Simulation summary

crystal, space group, theory, result
Rh2NiAl, P4/mmm, r2SCAN, computed bandgap energy 0.00 eV
monoclinic Na2Cr2O7·2H2O, P21, r2SCAN, number of 3d electrons per chromium atom in filled states 3.9; mean energy of the filled chromium 3d states measured from the valence band edge -3.38 eV; number of 2p electrons per oxygen atom in filled states 4.7; mean energy of the filled oxygen 2p states measured from the valence band edge -2.03 eV; number of 1s electrons per hydrogen atom in filled states 0.3; mean energy of the filled hydrogen 1s states measured from the valence band edge -6.07 eV
NaBa2Ag2, P4/mbm, r2SCAN, number of 5p electrons per barium atom in filled states 6.0; band center ε_5p − EF of occupied Ba states -14.52 eV; number of 4d electrons per silver atom in filled states 9.9; band center ε_4d − EF of occupied Ag states -4.95 eV
K(NH3)2Br, C2/c, HSE06, computed minimum direct band gap 5.36 eV; computed band gap with SOC 5.27 eV
orthorhombic RbZn2SbH2, Cmcm, r2SCAN shifted to the HSE06 gap, "computed offset of the absorption onset above the band gap 0.82 eV; threshold energy for direct absorption of 10 per micrometer 3.55 eV; linear absorption coefficient (direct transitions, 589 nm) 0.00 per μm; maximum theoretical PV efficiency for a 0.5-micrometer-thick absorber (direct absorption only) 4.3 %"
rhombohedral LiTl2AsI6, R3, r2SCAN+rVV10, cell volume per atom 36.4 Å³ per atom
Ba2MoO4, Immm, HSE06, max abs(m) in Mo atomic spheres 0.98 Bohr magnetons
monoclinic Sr3BiAlO6, P21/c, r2SCAN + spin-orbit coupling, r2SCAN-calculated gap including spin-orbit effects 1.88 eV
monoclinic Rb3TiBr7, Cm, r2SCAN + spin-orbit coupling, magnitude of the valence-band spin splitting 25 meV; spin-splitting coefficient αVB 0.17 eV Å; conduction-band spin splitting 0.00 meV
monoclinic C8H6N2O, P21/c, r2SCAN+rVV10, NN H–O separation 0.99 Å; NN C–H separation 1.08 Å; NN C–N separation 1.15 Å; shortest C–C distance 1.39 Å
tetragonal LaFeNiAs2, I-4m2, r2SCAN, C11 181 GPa; C12 59.4 GPa; C13 75.9 GPa; C33 97.7 GPa; C44 43.3 GPa; C66 44.5 GPa
CaLaCuIn, F-43m, r2SCAN, bulk modulus B 48 GPa
monoclinic Li4Y3VO8, C2, r2SCAN+U, ΔE_hull 64 meV/atom; density ρ 4.20 g/cm^3
hexagonal Hf4SnPN2, P-6m2, r2SCAN, mean imaginary part of the interband dielectric function from 800 to 2500 nm 33
orthorhombic CsPtNpS3, Cmcm, r2SCAN+rVV10, number of 5p electrons per cesium atom in filled states 6.0; band center ε_5p − EF of occupied Cs states -8.62 eV; number of 5d electrons per platinum atom in filled states 8.7; band center ε_5d − EF of occupied Pt states -3.24 eV; number of 6d electrons per neptunium atom in filled states 2.5; number of 5f electrons per neptunium atom in filled states 4.0
cubic ErS, Fm-3m, r2SCAN, heat of formation -2.24 eV atom⁻¹